Simulation summary

Substitutional hafnium on the niobium site (Hf_Nb) in Nb-Ru-Ni compound NbRu2Ni [P4/mmm] (1 of 8 replaced) was studied in optPBE-vdW, where its density of states within about 0.4 eV of the Fermi energy equals 0.874 states/eV per atom. Within PBEsol, substitutional cobalt on the ruthenium site (Co_Ru) in Nb-Mn-Ru compound Nb5Mn4Ru [P4/mmm] (1 of 4 replaced) is found to have a density of states within about 0.4 eV of the Fermi energy of 0.669 states/eV per atom, a spin polarisation in the vicinity of the Fermi level of 2.03 %, a net magnetic moment of the simulation cell (spin only) of 1.933 Bohr magnetons and a maximum site-projected spin moment of 1.357 Bohr magnetons. Within PBEsol, Sb substituting for Ge (next to 3 In) in Ba3In2Ge4 [C2/m] (1 in 12) is found to have a density of states within about 0.4 eV of the Fermi energy of 0.298 states/eV per atom. Within r2SCAN, a neutral Co-on-Cr antisite in V4CrCo [P4/mmm] (24-atom cell) is found to have a density of states within about 0.4 eV of the Fermi energy of 1.037 states/eV per atom. Within HSEsol, F substituting for P in MoP [P-6m2] (5.56% F) is found to have a density of states within about 0.4 eV of the Fermi energy of 0.320 states/eV per atom. A neutral palladium antisite on the iron site (Pd_Fe) in Fe-Pd-Au compound Fe2Pd6Au [Fmmm] (27-atom supercell) was studied in r2SCAN, where its density of states within about 0.4 eV of the Fermi energy equals 0.681 states/eV per atom, its spin polarisation in the vicinity of the Fermi level equals -47.91 % and its maximum site-projected spin moment equals 3.559 Bohr magnetons. barium copper zinc oxide (Ba2CuZnO4) [P4/mmm] was studied in r2SCAN, where its density of states within about 0.4 eV of the Fermi energy equals 0.093 states/eV per atom. A neutral Si vacancy (site 1 of 2) in 6R-CaSi2 [R-3m] (24-atom cell) was studied in PBEsol (remark: doubtful), where its density of states within about 0.4 eV of the Fermi energy equals 0.262 states/eV per atom.